r2SCAN+U run on Cs₂UI₂Cl₄ (I4/mmm) finished: cesium electric field gradient (Vzz) = 2.55 ×10²¹ V/m², asymmetry parameter η of the Cs EFG tensor = 0.00, Cs quadrupolar coupling constant CQ (absolute value) = 0.211 MHz, highest-frequency Cs NQR line = 0.045 MHz, iodine electric field gradient (Vzz) = 10.8 ×10²¹ V/m², asymmetry parameter η of the I EFG tensor = 0.00
r2SCAN run on YAu2Zn3 (C2/m) finished: unscreened Drude ħω_p = 4.62 eV, smallest eigenvalue of the unscreened plasma frequency tensor = 3.34 eV, energy of the lowest-lying plasmon = 12.77 eV, quasi-static Q_LSPR (−ε1/ε2) at 633 nm = 0.80, solar absorptance αs (opaque) = 31 %, VLT (10 nm film) = 29 %
r2SCAN run on Sr₂Ag₄GaSn₃ (P4̄m2) finished: Ga quadrupolar coupling constant CQ (absolute value) = 17.6 MHz, highest-frequency Ga NQR line = 8.78 MHz
r2SCAN+U run on Sr6ScCr(BO3)6 (R-3) finished: avg. Bader charge (Sr) = 1.65 e, avg. Bader charge (Sc) = 2.16 e, avg. Bader charge (Cr) = 1.92 e, avg. Bader charge (B) = 2.39 e, avg. Bader charge (O) = -1.58 e
r2SCAN run on TlIn₂NpO₈ (Cmmm) finished: m*_DOS (electrons) = 28 m0, electron effective density of states (Nc) at 300 K = 3.8e+21 cm⁻³, energy separation between the two lowest conduction bands = 0.43 eV, valence-band hole effective mass = 1.5 m0, valence-band density-of-states effective mass = 1.5 m0, 300 K effective density of valence-band states NV = 4.7e+19 cm⁻³
r2SCAN+rVV10 run on ammonium tetrafluoroaluminate (P4₂/mbc) finished: bulk modulus K = 61 GPa
r2SCAN run on CeAgVO₅ (C2/c) finished: V quadrupolar coupling constant CQ (absolute value) = 1.17 MHz, highest-frequency V NQR line = 0.243 MHz
r2SCAN + SOC run on β-silver orthovanadate finished: spin-splitting energy ΔE (VB) = 25 meV, spin splitting ΔCB = 0.00 meV
r2SCAN run on LaMnGa₄ (Pmma) finished: avg. Bader charge (La) = 1.37 e, avg. Bader charge (Mn) = 0.04 e, avg. Bader charge (Ga) = -0.35 e
r2SCAN+rVV10 run on C₄HN₅ (P2₁/c) finished: avg. Bader charge (C) = 0.84 e, avg. Bader charge (H) = 0.56 e, avg. Bader charge (N) = -0.78 e
r2SCAN run on Y₄Pd₃Sn (Pmm2) (remark: metallic, and in good metals electrons carry most of the heat) finished: K/μ = 3.70, longitudinal wave velocity = 4.00 km s⁻¹, shear sound velocity = 1.78 km s⁻¹, average acoustic velocity = 2.01 km s⁻¹, TD = 208 K, minimum lattice thermal conductivity κ_min = 0.51 W m-1 K-1
r2SCAN run on Hf₃Zr₃CoAs₂ (P6̄2m) finished: mean atoms-in-molecules (AIM) basin volume for Hf = 17.1 Å³, mean atoms-in-molecules (AIM) basin volume for Zr = 16.8 Å³, mean atoms-in-molecules (AIM) basin volume for Co = 20.3 Å³, mean atoms-in-molecules (AIM) basin volume for As = 24.6 Å³
r2SCAN shifted to the HSE06 gap run on Li₄BaB₂N₄ (P1̄) finished: n∞ = 1.99, ε∞ = 3.97, refractive index at 589 nm = 2.05, optical birefringence (λ → ∞) = 0.114, birefringence at 589 nm = 0.126, Abbe value = 26
r2SCAN run on Co₃PdPt₄ (Cmmm) finished: magnitude of the spin contribution to the cobalt magnetic moment in the presence of SOC = 2.22 μB, magnitude of the spin contribution to the palladium magnetic moment in the presence of SOC = 0.33 μB, magnitude of the spin contribution to the platinum magnetic moment in the presence of SOC = 0.37 μB, total spin magnetic moment with spin-orbit coupling = 8.07 μB per formula unit
r2SCAN shifted to the HSE06 gap run on KBa2Ga2F11 (I4/mmm) finished: direct optical absorption onset E_onset at 1 μm⁻¹ = 8.89 eV, computed absorption threshold measured from the band-gap energy = 0.17 eV, direct optical absorption onset E_onset at 10 μm⁻¹ = 9.45 eV, α_direct at λ = 589 nm = 0.00 per μm, photovoltaic efficiency limit of a 0.5 μm film from direct optical transitions = 0.0 %
r2SCAN run on AcGaWO₆ (P312) finished: enthalpy of formation = -2.73 eV atom⁻¹
r2SCAN run on AgBiZrS₄ (Imma) finished: hole effective mass along c = 0.38 m0, m*h,a = 0.72 m0, hole effective mass along the b axis = 0.81 m0
r2SCAN run on SrCo₂Si (P6₃/mmc) finished: magnetic moment = 0.00 Bohr magnetons per atom
r2SCAN+rVV10 run on RbSrPS₄ (P2₁/m) finished: Sr quadrupolar coupling constant CQ (absolute value) = 28.0 MHz, highest-frequency Sr NQR line = 4.55 MHz, phosphorus electric field gradient (Vzz) = 0.83 ×10²¹ V/m², asymmetry parameter η of the P EFG tensor = 0.12
r2SCAN run on SrZrPd6 (P4/mmm) finished: plasma energy = 3.64 eV, Fermi velocity vF (rms) = 5.66 ×10⁵ m/s, product of resistivity and mean free path = 22.5 ×10⁻¹⁶ Ω m², minimum unscreened plasma frequency = 3.48 eV, maximum Drude plasma frequency = 3.94 eV, ρ0λ along the best axis = 22.2 ×10⁻¹⁶ Ω m²
r2SCAN+rVV10 run on MgIn5Te8 (C2) finished: avg. Bader charge (Mg) = 1.59 e, avg. Bader charge (In) = 0.76 e, avg. Bader charge (Te) = -0.68 e
r2SCAN + SOC run on Sr3CeS7 (Imm2) finished: spin-splitting energy ΔE (VB) = 8 meV, spin splitting ΔCB = 110 meV
r2SCAN+rVV10 run on Y₆C₂O (C2/m) finished: carbon electric field gradient (Vzz) = 0.59 ×10²¹ V/m², asymmetry parameter η of the C EFG tensor = 0.65, oxygen electric field gradient (Vzz) = -1.18 ×10²¹ V/m², asymmetry parameter η of the O EFG tensor = 0.14, O quadrupolar coupling constant CQ (absolute value) = 0.727 MHz, highest-frequency O NQR line = 0.217 MHz
r2SCAN+U run on NiCoPuO₆ (P3̄1c) finished: magnitude of the spin contribution to the nickel magnetic moment in the presence of SOC = 1.68 μB, magnitude of the spin contribution to the plutonium magnetic moment in the presence of SOC = 1.15 μB, total spin magnetic moment with spin-orbit coupling = 2.94 μB per formula unit